Computed values

Within rev-vdW-DF2, the band of the O-H stretch of weakly hydrogen-bonded OH bonded to Si (the higher in wavenumber of 2 such; 2 modes per cell) at the reacting site before the step O-SiMe3* + AlMe3 → O-AlMe2* + SiMe4 (earlier: SiMe3(NMe2) binds at O-H and loses NMe2 as HNMe2) on α-cristobalite SiO2(101) with 4.9 single silanols per nm² (1.6 nm² cell) (remark: such values missed their lab check in r2SCAN+rVV10) is found to have an intensity-weighted band center in the harmonic approximation of 3608 cm⁻¹.